DFT results

At the rev-vdW-DF2 with spin-orbit coupling level, a van der Waals heterostructure of monolayer WSe2 on polar monolayer In2S3 (α-In2Se3 structure) (2×2 on √3×√3 cells, rotated by 30°, the polar layer strained to fit, as the polar layer's dipole switches from away from WSe2 to toward it) (remark: not checked against measurements; rough, as the gap is nearly or fully closed) shows a change in conduction band offset (WSe2 CBM minus polar-layer CBM) of -1.067 eV and a change in the interlayer electrostatic potential offset (mean over WSe2 atoms minus mean over polar-layer atoms) of 1.008 V.

At the HSE06 on r2SCAN+rVV10 geometries level, a GaSe-type AlS monolayer on a polar α-In2Se3 monolayer (2×2 on √3×√3 cells, rotated by 30°, the polar layer strained to fit, as the polar layer's dipole switches from away from GaSe-type AlS to toward it) (remark: not checked against measurements) shows a change in the conduction band offset (GaSe-type AlS's edge minus the polar layer's) of -1.319 eV and a change in the mean electrostatic potential at GaSe-type AlS's atoms relative to the polar layer's of 1.322 V.

According to rev-vdW-DF2 with spin-orbit coupling, a MoS2 monolayer on a polar α-In2Se3 monolayer (√7×√7 on 2×2 cells, rotated by 19°, the polar layer strained to fit, as the polar layer's dipole switches from away from MoS2 to toward it) (remark: not checked against measurements) has a change in conduction band offset (MoS2 CBM minus polar-layer CBM) of -0.963 eV and a change in the interlayer electrostatic potential offset (mean over MoS2 atoms minus mean over polar-layer atoms) of 0.967 V.